First-principles data

compound  space group  theory  remark  ΔH_mix relative to Si₂CGe (Fmm2) and Si₂SnGe (Fmm2) [meV per atom]
Si₆SnC₂Ge₃  Fmm2  MS-PBEl  doubtful: it includes the strain energy of another functional's geometry  0.890